{"formula": "Pd6Ge2Si", "sg": "P-6, hexagonal", "xc": "DFT (PBEsol)", "electronic density of states near the Fermi level (within about 0.2 eV) [states/eV per atom]": 0.210}
{"formula": "10H-ZnS", "sg": "P63mc, hexagonal", "case": "+0.5% isotropic strain within the (0001) plane", "xc": "DFT (PBEsol)", "effective mass of electrons [m₀]": 0.17, "experiment": "unstrained ZnS (hexagonal (C6v)): electron mass = 0.28 m_e (single crystal)"}
{"formula": "FeCd13 intermetallic", "sg": "C2/m, monoclinic", "xc": "r2SCAN meta-GGA", "magnetic moment [μB per atom]": 0.14}
{"formula": "HfMn6Ga4Al2 intermetallic", "sg": "Immm, orthorhombic", "xc": "DFT (PBE)", "unit-cell edge length a [Å]": 4.993, "length of lattice vector b [Å]": 8.443, "unit-cell parameter c [Å]": 8.597}